Calculated properties

B3LYP-D4/C-PCM with no outer waters predicts that aqueous [WO(O2)2(H2O)2] (distorted pentagonal bipyramidal, singlet, ligand bound by 4 O; ligand, in any protonation state: peroxide) has a shortest W–O bond distance to the ligand of 1.935 angstrom, a longest bond length from W to the ligand's O of 1.965 Å, a bond distance between tungsten and the oxo oxygen of 1.712 angstrom, a shortest W–OH2 bond length of 2.154 angstrom and a longest W–OH2 bond length of 2.333 angstrom.